compound  case  method  remark  result
Cl segregated at the Σ9 (221)[1-10] symmetric tilt grain boundary in fcc Cu  one solute atom per 0.77 nm²  PBEsol  only its sign in r2SCAN was checked against measurements  Rice-Wang ΔW_sep per solute, most favorable free-surface site on either side of the fracture (< 0 embrittling) -3.14 eV
S at the Σ9 (114)[1-10] symmetric tilt grain boundary in bcc Mo  one solute atom per 0.84 nm²  r2SCAN  only its sign was checked against measurements  Rice-Wang ΔW_sep per solute, most favorable free-surface site on either side of the fracture (< 0 embrittling) -2.14 eV; change in the Griffith work of interfacial separation due to the solute (most stable site on either fracture surface) -0.41 J/m^2